{"formula": "amorphous InGaZnO4 of low density (4.75 g/cm³)", "case": "Ga atom (neighbours O at 1.79, 1.88 and 1.99 Å; H at 1.56 Å; nearest metal Ga at 3.02 Å; 1.56 Å from the defect) at interstitial H (charge -1; as H on metal; nearest metals Ga at 1.6 Å, Ga at 3.3 Å, Zn at 3.5 Å, Zn at 3.5 Å and Ga at 3.6 Å)", "xc": "HSE06 ΔSCF on r2SCAN geometries", "remark": "not checked against measurements; a learned potential made the glass; usually not the lowest form at this charge; includes a lasting rearrangement of the glass; without the cell's charged background, about 0.2 eV higher per unit of positive charge", "Ga 2p XPS binding energy shift vs. the mean over Ga atoms in the defect-free film [eV]": -0.77}